SCAN+rVV10 predicts that MnGaGe [P4/nmm] has a near-Fermi-level density of states (DOS, window half-width ≈ 0.4 eV) of 0.450 states/eV per atom, a spin polarization around the Fermi energy of -24.55 % and a largest local spin magnetic moment μ_spin of 3.351 μB. Measurements on MnGaGe (P4/nmm) find an ordered moment of 1.66 μB (Cu2Sb type, for Mn, M(I) site).

r2SCAN-L gives Pb substituting for Sn in PdAu6Sn [P-6m2] (1 in 6) a near-Fermi-level density of states (DOS, window half-width ≈ 0.4 eV) of 0.320 states/eV per atom.

DFT-HSE06 gives neutral Ag on the In site in Y3IrPtAgIn3 [P3] (27-atom cell) a near-Fermi-level density of states (DOS, window half-width ≈ 0.4 eV) of 0.459 states/eV per atom.

DFT-r2SCAN gives SrRh4P3 [P4/mmm] a near-Fermi-level density of states (DOS, window half-width ≈ 0.4 eV) of 0.354 states/eV per atom.

SG4 predicts that a neutral vacant Ge site in Mg2GaGe [P21/m] (32-atom cell) has a near-Fermi-level density of states (DOS, window half-width ≈ 0.4 eV) of 0.276 states/eV per atom.

AM05 gives Zn substituting for Au (6-fold site) in LaAu5 [P6/mmm] (10% Zn) a near-Fermi-level density of states (DOS, window half-width ≈ 0.4 eV) of 0.589 states/eV per atom.

GAM gives a neutral vacant Y site in Mg3Y2Co2 [Cmmm] (35-atom cell) a near-Fermi-level density of states (DOS, window half-width ≈ 0.4 eV) of 0.843 states/eV per atom, a spin polarization around the Fermi energy of -29.70 %, a total spin moment m_s of the cell of 8.694 μB and a largest local spin magnetic moment μ_spin of 1.550 μB.

r2SCAN+SOC predicts that Mo incorporated on the Ti sublattice in TiPt7 [C2/m] (1 in 4) has a near-Fermi-level density of states (DOS, window half-width ≈ 0.4 eV) of 0.851 states/eV per atom.

AM05 predicts that Hf2Ti2VN5 [R-3m] has a near-Fermi-level density of states (DOS, window half-width ≈ 0.4 eV) of 0.478 states/eV per atom.

TM predicts that Cd incorporated on the Nb sublattice in L12 NbRu3 (1 in 8) has a near-Fermi-level density of states (DOS, window half-width ≈ 0.4 eV) of 1.168 states/eV per atom.

DFT-HSE06 gives Si incorporated on the Al sublattice in SrGa3Al4 [P4/mmm] (1 in 16) a near-Fermi-level density of states (DOS, window half-width ≈ 0.4 eV) of 0.227 states/eV per atom.

DFT-PBEsol gives Sn incorporated on the Mo sublattice in MoAl5 [C2/c] (1 in 6) a near-Fermi-level density of states (DOS, window half-width ≈ 0.4 eV) of 0.369 states/eV per atom.